DFT results

Mn4FeGe3 (P-6c2, #188) / DFT-r2SCAN / formation energy from the elements: -0.2 eV/atom
Bi2SbTe2S (P-3m1) / r²SCAN+rVV10 / formation energy from the elements: -0.3 eV/atom
Pb4TeBr6 (Cm) / r²SCAN+rVV10 / formation energy from the elements: -0.9 eV/atom
Si3TeS2 (P3m1) / vdW-DF3-opt2 / formation energy from the elements: 0.0 eV/atom
Fe5Co (Cmmm, #65) / DFT-r2SCAN / formation energy from the elements: -0.1 eV/atom
double perovskite NaLaMgTeO6 / HSE06+D3 / formation energy from the elements: -2.4 eV/atom
Tl2AsF5 (Cm, #8) / r²SCAN+rVV10 / formation energy from the elements: -2.1 eV/atom
Ga4Sb2S9 (P21/m, #11) / r²SCAN+rVV10 / formation energy from the elements: -0.6 eV/atom
Zn4MnS5 (P3m1, #156) / r²SCAN+rVV10 / formation energy from the elements: -1.0 eV/atom
MgIn3 (Pm-3m, #221) / DFT-r2SCAN / formation energy from the elements: -0.1 eV/atom
MgGeTeO6 (R3) / DFT-HSE06 / formation energy from the elements: -1.6 eV/atom
BaSr3O4 (Pm-3m) / DFT-r2SCAN / formation energy from the elements: -2.9 eV/atom